Calculated properties

Within r2SCAN+rVV10, the band of the bend of OH bonded to two Hf (the 4th highest in wavenumber of 4 such; one mode per cell) at the reacting site before the step (O)2HfCl2* + H2O → (O)2HfCl(OH)* + HCl (earlier: HfCl4 binds at O-H and loses Cl as HCl, then the grafted group loses Cl as HCl to another O-H) on hydroxylated monoclinic HfO2(-111) slab carrying 2.3 bridging and 2.3 terminal OH groups per square nanometer (in-plane cell area of 1.3 nm²) (remark: such values missed their lab check in r2SCAN+rVV10) is found to have a band position (harmonic approximation) of 730 cm-1 and a harmonic band position after H → D exchange of 537 cm-1.
gaseous PF2Br (name: bromodifluorophosphine) was studied in ωB97X-D3(BJ), where its harmonic vibrational wavenumber (mode 1 of 6, in increasing order) equals 226 cm-1, its harmonic vibrational wavenumber (mode 2 of 6, in increasing order) equals 249 cm-1, its harmonic vibrational wavenumber (mode 3 of 6, in increasing order) equals 392 cm-1, its harmonic vibrational wavenumber (mode 4 of 6, in increasing order) equals 471 cm-1, its harmonic vibrational wavenumber (mode 5 of 6, in increasing order) equals 861 cm-1 and its harmonic vibrational wavenumber (mode 6 of 6, in increasing order) equals 872 cm-1.
Within r2SCAN+rVV10, a loss peak (mostly the Ge-H stretch of GeH bonded to Ge and two Si) in the infrared difference spectrum (after less before, reacting groups only, field normal to the surface, 20 cm-1 line width) of the step Cl* + H* → HCl(g) (at two bonded surface atoms (Ge-Cl and Ge-H)) on otherwise H-saturated Si(110) surface (in-plane cell area of 1.3 nm²) (remark: the product may have lower forms) is found to have a band position (harmonic approximation) of 2077 cm-1.
A gain peak (mostly the rock of CH3 bonded to C; the lower in wavenumber of 2 such) in the infrared difference spectrum (after less before, reacting groups only, field normal to the surface, 20 cm-1 line width) of the step Hf(NEtMe)4 → Hf(NEtMe)3* + NEtMe* on pristine β-Si3N4(0001) (in-plane cell area of 1.5 nm²) was studied in r2SCAN+rVV10 (remark: such values missed their lab check in r2SCAN+rVV10; the product may have lower forms), where its band position (harmonic approximation) equals 1005 cm-1.
The nitrogen-hydrogen pair (N_Ge–H_i) in diamond-cubic Ge (at the measured lattice, charge 0, C3v symmetry, local vibrational mode: the 3rd highest of 4) was studied in r²SCAN, where its harmonic wavenumber ν̃ equals 428 cm-1, its harmonic wavenumber for a supercell of 64 lattice sites with single-k-point sampling equals 431 cm-1, its harmonic frequency with the defect's H replaced by D equals 415 cm-1 and its harmonic vibrational frequency with the defect's ¹⁴N replaced by ¹⁵N equals 416 cm-1.
Within r2SCAN+rVV10, a loss peak (mostly the O-H stretch of OH bonded to Si) in the infrared difference spectrum (after less before, reacting groups only, field normal to the surface, 20 cm-1 line width) of the step O-H* + SiMe2(NMe2)2 → O-SiMe2(NMe2)* + HNMe2 on α-cristobalite SiO2(101) with 4.9 single silanols per nm² (1.6 nm² cell) (remark: such values missed their lab check in r2SCAN+rVV10; the product may have lower forms) is found to have a band position (harmonic approximation) of 3773 cm-1.
A pair made of a vanadium substitutional on silicon and a carbon interstitial in 4H-SiC (4H polytype, charge -1, C3v symmetry, local vibrational mode: the only one, an asymmetric C-C-V stretch) was studied in HSE06 at r2SCAN's lattice, where its harmonic wavenumber ν̃ equals 1585 cm-1.
Within GGA-PBEsol, the band of the antisymmetric Mo-F stretch of F bonded to Mo (mixed with the Mo-O stretch of OH bonded to Mo; bend of OH bonded to two Al; the higher in wavenumber of 2 such; one mode per cell) at the reacting site after the step O-MoF5* + H2O → O-MoF4(OH)* + HF (earlier: MoF6 binds at O-H and loses F as HF) on OH-terminated α-Al2O3(0001) with 15.3 bridging OH nm⁻² (in-plane cell area of 1.4 nm²) (remark: such values missed their lab check in r2SCAN+rVV10; the product may have lower forms; less sure, as it couples to atoms that were held) is found to have a band position (harmonic approximation) of 669 cm-1.
The band of the rock of CH3 bonded to N (mixed with the Hf-N stretch of N bonded to two C and Hf; the 3rd highest in wavenumber of 3 such; one mode per cell) at the reacting site after the step N-H* + Hf(NMe2)4 → N-Hf(NMe2)3* + HNMe2 on NH2/H-terminated AlN(10-10) (one NH2 on each surface Al, one H on each surface N) (in-plane cell area of 0.9 nm²) was studied in rev-vdW-DF2 (remark: the product may have lower forms), where its band position (harmonic approximation) equals 518 cm-1.
gaseous ZnFCl (name: chlorofluorozinc) was studied in ωB97X-D3(BJ), where its harmonic vibrational wavenumber (mode 1 of 4, in increasing order) equals 134 cm-1, its harmonic vibrational wavenumber (mode 2 of 4, in increasing order) equals 138 cm-1, its harmonic vibrational wavenumber (mode 3 of 4, in increasing order) equals 422 cm-1 and its harmonic vibrational wavenumber (mode 4 of 4, in increasing order) equals 698 cm-1.
Li on Zn's site next to interstitial H in wurtzite ZnO (P63mc) (charge 0, C3v symmetry, local vibrational mode: the highest of 5, mainly a stretch of O-H) was studied in PBEsol at r2SCAN's lattice, where its harmonic wavenumber ν̃ equals 3588 cm-1.
Within GGA-PBEsol, the band of the symmetric Pt-O stretch of O bonded to three Pt (4 modes per cell) on Pt(111), with a quarter layer of O in fcc hollows (2×2) (1.1 nm² cell) (remark: such values missed their lab check in r2SCAN+rVV10) is found to have an intensity-weighted mean harmonic frequency of 493 cm-1.